Simulation summary

a-SiO₂ (4.1 OH/nm²), methoxo(methyl)bis(methylcyclopentadienyl)hafnium adsorbed on a full inhibitor layer of (dimethylamino)trimethylsilane (bound by SiMe3(NMe2) + H* → SiC3H9* + C2H7N; 2.8 per nm²), 1.45 nm² cell
functional: transition-state theory on optB88-vdW//r2SCAN+rVV10
remark: not checked against measurements; one patch of a glass that a learned potential made; the slab has a lower form; with estimated vibrations
log10(k_des/s⁻¹) for molecular desorption at 150 °C: 8.5
log10(k_des/s⁻¹) for molecular desorption at 250 °C: 10.5
log10(k_des/s⁻¹) for molecular desorption at 350 °C: 11.8

bare Cu(111), ordered monolayer of the alcohol C8H18O (R-OH → RO* + ½ H2, R = octyl), 4.55 molecules per nm², 1 per cell
functional: optB88-vdW on rev-vdW-DF2 geometries
remark: not checked against measurements
average reaction energy per adsorbate (uncoated surface and gas as reference, negative = favourable): -1.11 eV

gaseous Ru(CO)3(PMe3), name: tricarbonyl(trimethylphosphine)ruthenium
functional: r2SCAN-D4//ωB97X-D3(BJ)
remark: not checked against measurements
IE_v: 7.46 eV
adiabatic ionisation energy: 6.71 eV
EA (vertical): 0.81 eV
AEA: 1.40 eV
first VDE of the corresponding monoanion: 2.05 eV

m-HfO₂, complex of a substitutional Zr impurity at the Hf site and H in an interstitial position (Zr_Hf–Hᵢ), charge -1, C1 symmetry, local vibrational mode: the 2nd highest of 3
functional: HSE06 at r2SCAN's lattice
mode frequency (harmonic): 1402 cm^-1

the reaction Mo((CH3)3CN)* → Mo(CH3C(CH2)(CH3)N)* + H* on Si-terminated tetragonal MoSi2(112)
functional: RPBE//rev-vdW-DF2
remark: this method puts whole depositions too far uphill
reaction energy for separately adsorbed reactants and products: -0.08 eV

isolated neutral Sn–Au diatomic system, lowest electronic state found, spin-unrestricted
functional: scalar-relativistic r2SCAN
N↑ − N↓ at 1 Å separation: 1
N↑ − N↓ at 1.1 Å separation: 1
N↑ − N↓ at 1.2 Å separation: 3
N↑ − N↓ at 1.3 Å separation: 3
N↑ − N↓ at 1.4 Å separation: 3
N↑ − N↓ at 1.5 Å separation: 1

α-Al2O3 in R-3c, C on Al's site next to interstitial O, charge +1, atom: Al with 5 O at 1.81 to 1.94 Å, 3.8 Å from the defect
functional: r²SCAN
QTAIM atomic charge of Al in the ground state: 2.50 e
Al Bader charge variation ΔQ with respect to the perfect lattice: -0.01 e

gas-phase dissociative electron attachment e⁻ + InMe(OH2) → InMe⁻ + H2O
functional: B2GP-PLYP-D3(BJ)//ωB97X-D3(BJ)
remark: not checked against measurements
thermochemical reaction threshold ΔE(0 K): 0.12 eV